Simulation summary

At the TASK on r2SCAN geometries level, 4H-SiC (P63mc) doped with 3.8×10²⁰ cm⁻³ N (0.781% of the Si sublattice) (periodic array of neutral dopants, site beside 4 C (quasi-cubic), at the undoped r2SCAN lattice, site symmetry m, no spin-orbit coupling) (remark: not checked against measurements; another form is close in energy, and other methods may prefer it) shows a calculated mean energy of the lowest minority-spin impurity band in the gap (above the valence band edge) of 0.32 eV, a calculated bottom of the lowest minority-spin impurity band in the gap (above the valence band edge) of 0.19 eV, a calculated top of the lowest minority-spin impurity band in the gap (above the valence band edge) of 0.48 eV, a filling of the lowest minority-spin impurity band in the gap of 100 %, a share on N of the lowest minority-spin impurity band in the gap of 18 % and a share on N's neighbors of the lowest minority-spin impurity band in the gap of 26 %.